Computed values

Zn4Se2TeS [I-42m], (100) surface, 5.7 Å film by HSE06@PBE → conduction band minimum below the vacuum level 3.34 eV
Si2GeO6 [#5] by rigid-ion Morse (force field) → V/N 13.7 Å³/atom